First-principles data

ordered Hf<sub>0.25</sub>Zr<sub>0.25</sub>Ti<sub>0.5</sub>Si<sub>2</sub> (Cm) (+1% biaxial strain in the (001) plane) was studied in r²SCAN, where its mean density of states in a window of roughly ±0.4 eV centred on E<sub>F</sub> equals 0.260 states/eV per atom.